First-principles data

clinoenstatite (MgSiO3) (P2_1/c, #14) was studied in DFT-r2SCAN, where its magnetization M equals 0.0 μB per atom. ThAl2 (Fd-3m) was studied in DFT-r2SCAN, where its magnetization M equals 0.0 μB per atom. Within DFT (LDA), PtSi (P2_12_12_1, #19) is found to have a magnetization M of 0.0 μB per atom. Ba7Pd5 (C2/m) was studied in DFT-r2SCAN, where its magnetization M equals 0.0 μB per atom. Cd2InMo3Se8 (R-3m, #166) was studied in DFT-r2SCAN, where its magnetization M equals 0.0 μB per atom. Within DFT-PBEsol, Ca3N (P-3m1, #164) is found to have a magnetization M of 0.0 μB per atom. YPt2Au3 (P6/mmm) was studied in DFT-r2SCAN, where its magnetization M equals 0.0 μB per atom. LiY6Ni2 (Immm, #71) was studied in DFT-r2SCAN, where its magnetization M equals 0.0 μB per atom. Within DFT-r2SCAN, SrCu4Si2 (Cmmm, #65) is found to have a magnetization M of 0.0 μB per atom. IrTe2 (P-3m1, #164) was studied in rev-vdW-DF2, where its magnetization M equals 0.0 μB per atom. Within DFT-HSE06, Bi3SbTe6 (P21/m) is found to have a magnetization M of 0.0 μB per atom. Within DFT-r2SCAN, MnCoCuGe2 (Pmma, #51) is found to have a magnetization M of 0.0 μB per atom.